CoPdNi2N in P4/mmm, tetragonal by r2SCAN+SOC -> density of states within about 0.2 eV of the Fermi level 0.838 states/eV per atom, largest spin moment on one atom 1.941 μB, largest orbital moment on one atom, in size 0.080 μB
KRbAl2Te4 in P2/m, monoclinic by DFT-PBEsol -> formation energy -0.71 eV per atom
InGa2As3 in P6_3mc, hexagonal by DFT (r2SCAN) (remark: doubtful) -> lattice thermal conductivity along the c axis at 300 K 13.93 W/(m K)
Ta4RhAu3 in I4/mmm, tetragonal by DFT (r2SCAN) -> lowest optical phonon at the zone centre (negative if imaginary) 44.74 cm⁻¹
Ca4GeAs in P4/mmm, tetragonal by BEEF-vdW (remark: without LO-TO splitting) -> highest zone-center phonon frequency 197 cm⁻¹
Ba2Sc2O5 in P4/mmm by DFT (r2SCAN) -> static dielectric constant 26.2
Cs3RbPd2Te4 in C2, monoclinic, pressure: 2 GPa by hybrid DFT (HSE06) -> computed smallest direct gap 1.548 eV
RbKLaYO4 in P2/m by SevenNet-0 (machine-learned potential) -> bulk modulus 72 GPa
Ni3Sn in I4/mmm by DFT (r2SCAN) -> resistivity times mean free path, ρλ (in the basal plane) 12.77 10⁻¹⁶ Ω m², resistivity times mean free path, ρλ (along c) 6.085 10⁻¹⁶ Ω m²
HfSnGe2O8 in C2/m by DFT-PBEsol -> formation energy -2.12 eV per atom
HfZrCl4 in Pm, monoclinic by r2SCAN+rVV10 (remark: doubtful: it includes the strain energy of another functional's geometry) -> energy of mixing from ZrCl2 and HfCl2 in the R3m structure 0.045 meV/atom
CuIrS2 in R-3m, rhombohedral by DFT-PBEsol -> bulk modulus 128 GPa
LiHfIrSn in F-43m, cubic by HSE12 -> computed band gap 2.55 eV
CdAl4P4Te in R3m, rhombohedral by hybrid DFT (HSE06) -> density 3.445 g/cm³, mean distance to the nearest neighbour 2.420 Å, lattice constant a 3.960 Å, lattice constant c 50.23 Å, mean distance from the Te site to its 4 nearest neighbours 2.725 Å
Li2AgAl3Te6 in P31m by DFT-PBEsol (remark: doubtful) -> mean electronic relative permittivity 10.54, long-wavelength refractive index (mean over directions) 3.246
Li5NBr2 in Immm, orthorhombic by HISS -> computed band gap 3.83 eV
Ca2PtP in Amm2, orthorhombic by DFT-PBEsol -> computed band gap 0.00 eV
Hf2Ti2O in P4/mmm, tetragonal by hybrid DFT (HSE06) -> volume 16.1 Å³ per atom
Ca2ZnO3 in Immm by DFT-PBEsol -> bulk modulus 115 GPa
CuSi2P3 in Imm2, -2% biaxial strain in the (100) plane by DFT-PBEsol (remark: without LO-TO splitting) -> highest zone-center phonon frequency 537 cm⁻¹
TiZrCrMo3 in R3m by hybrid DFT (HSE06) -> computed band gap 0.00 eV
CsLiHfBr4Cl2 in C2 by rev-vdW-DF2 (remark: doubtful) -> hole mass (harmonic mean over directions) 6.690 m_e
orpiment (As2S3) in P2_1/c, monoclinic by MS-PBEl -> computed band gap 2.21 eV [observed: band gap = 2.5 eV (monoclinic)]
TaNbMo2 in P4/mmm by rSCAN -> volume 16.6 Å³ per atom
YB2 in I4/mmm, tetragonal, keeping the YC2 lattice by DFT (r2SCAN) -> computed band gap 0.00 eV [observed: unstrained YB2 (P6/mmm): band gap = 0 eV (metallic, no gap)]
Ga2O3 in R-3, rhombohedral, pressure: 3 GPa by B1WC -> computed band gap 4.48 eV [observed: Ga2O3 (β, monoclinic) at ambient pressure: band gap = 4.6 eV (direct, approximate)]
Be3Zn3S2Se4 in Cm, monoclinic by HSE12s -> computed smallest direct gap 3.636 eV
Rh2InSn3 in Fmm2, orthorhombic by DFT-PBEsol -> volume 19.3 Å³ per atom
Ga5P2As3 in I-4m2, tetragonal by optB86b-vdW -> volume 22.1 Å³ per atom
BaMnGa2Ge in P4/mmm, tetragonal by AM05 -> computed band gap 0.00 eV
Mg2CoAg in P4/mmm, tetragonal, keeping the Mg2PtAg lattice by DFT (r2SCAN) -> density of states within about 0.2 eV of the Fermi level 0.282 states/eV per atom, spin polarisation near the Fermi level 7.46 %, largest spin moment on one atom 1.800 μB
Ca2MgPAs in Cmc2_1, orthorhombic, (010)-plane biaxial strain: +1.6% by DFT (r2SCAN) -> energy relative to the unstrained cell 3.935 meV/atom, mean in-plane stress, positive in tension 1.578 GPa